Computed values

formula	symmetry	case	method	result
tetragonal Hf3LiN4	I4/mmm	(100) surface	the study of adsorption in HSE06+D4 (starting from r²SCAN's structures)	HSE06+D4 adsorption energy of hydrogen -0.06 eV
pyrochlore yttrium dititanate	Fd-3m	-	DD-RSH-CAM with spin-orbit coupling	calculated difference between the lowest direct and fundamental band gaps (E_dir − Eg) in DD-RSH-CAM 0.03 eV